Simulation summary

transition-state theory with Eckart tunneling on PW6B95-D3(BJ)//ωB97X-D3(BJ) run on the gas-phase reaction Hf(CH3)2Cp2 + Si(OH)(OSiH3)3 → Hf(OSi(OSiH3)3)(CH3)2Cp + CpH, second reactant: a molecular model of a lone silanol; surface modeled: silica (remark: not checked against measurements; part of the path wasn't followed, so the barrier may be higher) finished: log10(k∞/cm³ molecule⁻¹ s⁻¹) at 100 °C = -25.5, log10(k∞/cm³ molecule⁻¹ s⁻¹) at 200 °C = -23.9, log10(k∞/cm³ molecule⁻¹ s⁻¹) at 300 °C = -22.8, log10(k∞/cm³ molecule⁻¹ s⁻¹) at 400 °C = -22.0
transition-state theory with Eckart tunneling on PW6B95-D3(BJ)//ωB97X-D3(BJ) run on O + SiH4 → OH + SiH3 (abstraction, gas phase) (remark: a structure keeps a stray imaginary mode) finished: log10(k∞/cm³ molecule⁻¹ s⁻¹) at 100 °C = -10.1, log10(k∞/cm³ molecule⁻¹ s⁻¹) at 200 °C = -10.2, log10(k∞/cm³ molecule⁻¹ s⁻¹) at 300 °C = -10.1, log10(k∞/cm³ molecule⁻¹ s⁻¹) at 400 °C = -10.1
transition-state theory with Eckart tunneling on PBE0-D3(BJ)//ωB97X-D3(BJ) run on the gas-phase reaction Mo(CO)5 + Si(OH)(NH2)3 → MoH(OSi(NH2)3)(CO)5, second reactant: a molecular model of a silanol on nitride; surface modeled: silicon nitride (remark: not checked against measurements; the pair has a much lower bound form, so the molecule may stay on the site instead) finished: log10(k∞/cm³ molecule⁻¹ s⁻¹) at 100 °C = -27.0, log10(k∞/cm³ molecule⁻¹ s⁻¹) at 200 °C = -24.6, log10(k∞/cm³ molecule⁻¹ s⁻¹) at 300 °C = -23.0, log10(k∞/cm³ molecule⁻¹ s⁻¹) at 400 °C = -21.9
transition-state theory with Eckart tunneling on PBE0-D3(BJ)//ωB97X-D3(BJ) run on the gas-phase reaction MoO2Br2 + Si(OCH3)(OSiH3)3 → MoO2(CH3O)Br + SiBr(OSiH3)3, second reactant: a molecular model of a methoxy group; surface modeled: silica (remark: not checked against measurements; part of the path wasn't followed, so the barrier may be higher) finished: log10(k∞/cm³ molecule⁻¹ s⁻¹) at 100 °C = -27.8, log10(k∞/cm³ molecule⁻¹ s⁻¹) at 200 °C = -25.6, log10(k∞/cm³ molecule⁻¹ s⁻¹) at 300 °C = -24.1, log10(k∞/cm³ molecule⁻¹ s⁻¹) at 400 °C = -23.0
transition-state theory with Eckart tunneling on PW6B95-D3(BJ)//ωB97X-D3(BJ) run on gas-phase addition reaction of MoOCl3 with SiH4 giving Mo(SiH3)(OH)Cl3 (remark: not checked against measurements; may be far slower at low pressure) finished: log10(k∞/cm³ molecule⁻¹ s⁻¹) at 100 °C = -34.0, log10(k∞/cm³ molecule⁻¹ s⁻¹) at 200 °C = -29.9, log10(k∞/cm³ molecule⁻¹ s⁻¹) at 300 °C = -27.1, log10(k∞/cm³ molecule⁻¹ s⁻¹) at 400 °C = -25.1
transition-state theory with Eckart tunneling on CCSD(T)//ωB97X-D3(BJ) run on gas-phase addition reaction of OsO4 with HCHO giving OsO2(HCOO)(OH) (remark: not checked against measurements; may be far slower at low pressure; its basis overbinds saddles with such heavy atoms, so the barrier is probably too low) finished: log10(k∞/cm³ molecule⁻¹ s⁻¹) at 100 °C = -27.6, log10(k∞/cm³ molecule⁻¹ s⁻¹) at 200 °C = -24.6, log10(k∞/cm³ molecule⁻¹ s⁻¹) at 300 °C = -22.6, log10(k∞/cm³ molecule⁻¹ s⁻¹) at 400 °C = -21.1
transition-state theory with Eckart tunneling on PW6B95-D3(BJ)//ωB97X-D3(BJ) run on the gas-phase ligand exchange WO2Cl2 + AlH3 → WH(O)2Cl + AlH2Cl (remark: not checked against measurements; in ωB97M-V at 300 °C it's limited by collisions, so only an upper bound; overstated, as the saddle lies below the reactants) finished: log10(k∞/cm³ molecule⁻¹ s⁻¹) at 100 °C = -9.4, log10(k∞/cm³ molecule⁻¹ s⁻¹) at 200 °C = -9.3, log10(k∞/cm³ molecule⁻¹ s⁻¹) at 300 °C = -9.3, log10(k∞/cm³ molecule⁻¹ s⁻¹) at 400 °C = -9.2
transition-state theory with Eckart tunneling on PBE0-D3(BJ)//ωB97X-D3(BJ) run on formation of IrH(SiH3)(acac)(cod) from Ir(acac)(cod) and SiH4 by gas-phase oxidative addition, acac: acetylacetonate, cod: 1,5-cyclooctadiene (remark: the same calculation in ωB97M-V missed its lab check on rates; may be far slower at low pressure) finished: log10(k∞/cm³ molecule⁻¹ s⁻¹) at 100 °C = -17.2, log10(k∞/cm³ molecule⁻¹ s⁻¹) at 200 °C = -16.5, log10(k∞/cm³ molecule⁻¹ s⁻¹) at 300 °C = -16.0, log10(k∞/cm³ molecule⁻¹ s⁻¹) at 400 °C = -15.6
transition-state theory with Eckart tunneling on PBE0-D3(BJ)//ωB97X-D3(BJ) run on gas-phase reaction HfI4 + cyclo[NHSiH2NHSiH2] → Hf(cyclo[NSiH2NHSiH2])I3 + HI, second reactant: a molecular model of a silazane ring of two Si; surface modeled: silicon nitride (remark: not checked against measurements; a structure keeps a stray imaginary mode) finished: log10(k∞/cm³ molecule⁻¹ s⁻¹) at 100 °C = -19.2, log10(k∞/cm³ molecule⁻¹ s⁻¹) at 200 °C = -18.3, log10(k∞/cm³ molecule⁻¹ s⁻¹) at 300 °C = -17.6, log10(k∞/cm³ molecule⁻¹ s⁻¹) at 400 °C = -17.1
transition-state theory with Eckart tunneling on PW6B95-D3(BJ)//ωB97X-D3(BJ) run on vapor-phase ligand metathesis of NbBr5 with SiH2Cl2 giving NbBr4Cl and SiH2BrCl (remark: not checked against measurements) finished: log10(k∞/cm³ molecule⁻¹ s⁻¹) at 100 °C = -24.1, log10(k∞/cm³ molecule⁻¹ s⁻¹) at 200 °C = -22.2, log10(k∞/cm³ molecule⁻¹ s⁻¹) at 300 °C = -21.0, log10(k∞/cm³ molecule⁻¹ s⁻¹) at 400 °C = -20.0
transition-state theory with Eckart tunneling on PW6B95-D3(BJ)//ωB97X-D3(BJ) run on reaction CoCl2(g) + SiH4(g) → Co(SiH3)Cl(g) + HCl(g) (remark: not checked against measurements) finished: log10(k∞/cm³ molecule⁻¹ s⁻¹) at 100 °C = -29.0, log10(k∞/cm³ molecule⁻¹ s⁻¹) at 200 °C = -25.2, log10(k∞/cm³ molecule⁻¹ s⁻¹) at 300 °C = -22.6, log10(k∞/cm³ molecule⁻¹ s⁻¹) at 400 °C = -20.8
transition-state theory with Eckart tunneling on ωB97M-V//ωB97X-D3(BJ) run on gas-phase reaction Pt(acac)2 + AlH3 → PtH(acac) + AlH2(acac), acac: acetylacetonate (remark: not checked against measurements; a far lower saddle may exist; overstated, as the saddle lies below the reactants) finished: log10(k∞/cm³ molecule⁻¹ s⁻¹) at 100 °C = -10.5, log10(k∞/cm³ molecule⁻¹ s⁻¹) at 200 °C = -11.0, log10(k∞/cm³ molecule⁻¹ s⁻¹) at 300 °C = -11.4, log10(k∞/cm³ molecule⁻¹ s⁻¹) at 400 °C = -11.6